Calculations on Ag2 Ba8 Pd1 (space group C2/m, #12) with r2SCAN yield an elastic constant (C44) of 3.6 GPa, an elastic constant (C55) of 7.1 GPa, an elastic constant (C66) of 6.8 GPa, an elastic constant (C15) of -1.9 GPa, an elastic constant (C25) of -0.4 GPa and an elastic constant (C35) of 0.9 GPa.
Calculations on Ga1 La2 Si1 (space group Amm2, #38) with r2SCAN yield an elastic constant (C44) of 33.7 GPa, an elastic constant (C55) of 32.2 GPa and an elastic constant (C66) of 60.5 GPa.